Q: What does LDA give for TiNiTl in P-62m?
A: The density of states within about 0.2 eV of the Fermi level is 0.861 states/eV per atom, the spin polarisation near the Fermi level is 7.49 % and the largest spin moment on one atom is 0.115 μB.

Q: What does PBE give for orthorhombic Cu₂AlSb in Pmn2₁, No. 31 (ε_[001] = +1.5%, uniaxial)?
A: The density of states within about 0.2 eV of the Fermi level is 0.325 states/eV per atom, the energy relative to the unstrained cell is 1.217 meV/atom and the uniaxial stress, positive in tension is 1.417 GPa.

Task: estimate the PBEsol result for orthorhombic Li₂Hg₂Sn₂Sb₃As in Fmm2, No. 42.
Answer: density of states within about 0.2 eV of the Fermi level 0.216 states/eV per atom

Task: estimate the r2SCAN result for tetragonal Ta₂Mo₂TiC₅ in I4/mmm, No. 139.
Answer: density of states within about 0.2 eV of the Fermi level 0.399 states/eV per atom

Task: estimate the optB88-vdW result for rhombohedral W₃Ta₄ in R-3m, No. 166.
Answer: density of states within about 0.2 eV of the Fermi level 0.901 states/eV per atom

Experimentally, HoRu2Ge2 (I4/mmm) has an ordered moment of 6.6 μB (for Ho).
Q: What does r2SCAN give for tetragonal HoRu₂Ge₂ in I4/mmm, No. 139?
A: The density of states within about 0.2 eV of the Fermi level is 1.290 states/eV per atom, the spin polarisation near the Fermi level is -62.45 % and the largest spin moment on one atom is 3.635 μB.

Q: What does PBEsol give for trigonal Pt₂Al₃ in P-3m1, No. 164 (ε_biax = -0.8% in the (0001) plane)?
A: The density of states within about 0.2 eV of the Fermi level is 0.171 states/eV per atom, the energy relative to the unstrained cell is 2.035 meV/atom and the mean in-plane stress, positive in tension is -2.437 GPa.

Task: estimate the PBEsol result for trigonal Re₂Cr in P-3m1, No. 164 (ε_biax = -2.4% in the (10-10) plane).
Answer: density of states within about 0.2 eV of the Fermi level 1.108 states/eV per atom, energy relative to the unstrained cell 29.83 meV/atom and mean in-plane stress, positive in tension -14.99 GPa